Calculated properties

With rev-vdW-DF2, we obtain for the band of the O-H stretch of weakly hydrogen-bonded OH bonded to Si (the higher in wavenumber of 2 such; one mode per cell) at the reacting site after the step Zn-O-H* + HfCl4 → Zn-O-HfCl3* + HCl (earlier: ZnMe2 binds at O-H and loses Me as CH4, then H2O replaces the grafted group's Me with OH, releasing CH4) on low-cristobalite SiO₂(101) (single-silanol coverage: 4.9 nm⁻²) (lateral cell size 1.6 nm²) (remark: such values missed their lab check in r2SCAN+rVV10; the product may have lower forms) a harmonic wavenumber of 3646 cm-1.